First-principles data

* gaseous ScCl3(NCMe), NCMe: acetonitrile: PBE0-D3(BJ) Sc-Cl distance (centre to ligand) 2.294 Å, Sc-N distance (centre to ligand) 2.229 Å, intrinsic atomic orbital charge on the central Sc 1.23 e, Bader charge on the central Sc 2.02 e
* bimolecular gas-phase exchange ScCl3 + AlH(CH3)2 → ScHCl2 + Al(CH3)2Cl: ωB97X-D3(BJ) Sc-Cl distance (reacting bond in the first reactant) 2.27 Å, Sc-Cl Mayer bond order (reacting bond in the first reactant) 1.09, Hirshfeld charge on the Sc in the first reactant 0.70 e, Al-H distance (reacting bond in the second reactant) 1.59 Å, Al-H Mayer bond order (reacting bond in the second reactant) 0.94, Hirshfeld charge on the Al in the second reactant 0.55 e
* the reactant complex of the gas-phase abstraction ScCl3 + CH3 → ScCl2 + CH3Cl, doublet: ωB97X-D3(BJ) Sc-Cl distance (bond that the reaction breaks) 2.28 Å, Sc-Cl Mayer bond order (bond that the reaction breaks) 1.06, C-Cl distance (bond that the reaction forms) 3.58 Å, C-Cl Mayer bond order (bond that the reaction forms) 0.00
* gaseous ScCl2(OH): PBE0-D3(BJ) Sc-Cl distance (centre to ligand) 2.296 Å, Sc-O distance (centre to ligand) 1.825 Å, intrinsic atomic orbital charge on the central Sc 1.38 e, Bader charge on the central Sc 2.06 e
* exit-channel complex of the gas-phase ScCl3 + AlI3 → ScCl2I + AlClI2 ligand exchange, singlet state: ωB97X-D3(BJ) Sc-Cl distance (bond that the reaction breaks) 2.45 Å, Sc-Cl Mayer bond order (bond that the reaction breaks) 0.63, Al-I distance (bond that the reaction breaks) 4.88 Å, Al-I Mayer bond order (bond that the reaction breaks) 0.00, Sc-I distance (bond that the reaction forms) 2.60 Å, Sc-I Mayer bond order (bond that the reaction forms) 1.21